HfW4N8 [P2/m]
functional: DFT (r2SCAN)
net magnetization: 0.00 μ_B/atom